Simulation summary

mBJ gives TiScY<sub>2</sub>O<sub>6</sub> in #148 a maximum local spin moment of 0.826 μB. WC predicts that K2MnGeF6 in R-3 (+1% biaxial strain in the (0001) plane) has a maximum local spin moment of 4.562 μB.